DFT results

Formula; Space group; System; Functional; Remark; Change in rigid work of separation per Ru atom relative to the pure crystal [eV]; Ideal cleavage strength (rigid separation, estimated at the opening where the r2SCAN stress peaks) [GPa]; Relative change in peak traction compared with the pure crystal, estimated at the r2SCAN peak opening [%]
TaN; P-6m2; cleavage through a sheet of Ru on Ta sites in the (10-10) plane, WC-type structure, 2.95 Ru per nm² or 1 per 4 primitive cells of the plane, neutral cell, cut between atomic planes 1.70 Å apart, with N outermost on one side and Ta on the other; RPBE on rescaled r2SCAN geometries; "not checked against measurements; may be of another magnetic state"; -2.50; 44.1; -20.2